First-principles data

compound, symmetry, theory, result
Sr2EuI6, #12, HSE06 hybrid DFT, calculated layer band gap 3.51 eV
Mn(SCN)2, C2/m, r2SCAN+rVV10, calculated layer band gap 2.28 eV; calculated layer least direct gap 2.41 eV